Calculated properties

## zinc-blende GaP (space group F-43m), O on P's site next to a vacancy of Ga, charge 0, C3v symmetry, atom: the defect's O, with 3 Ga as neighbours
r²SCAN results
single-atom spring constant k_max along the stiffest direction with all other atoms clamped: 10.6 eV/Å²
self-force constant along the middle principal axis with the rest of the lattice frozen: 10.6 eV/Å²
minimum principal value of the onsite force-constant tensor Φii (all other atoms clamped): 4.26 eV/Å²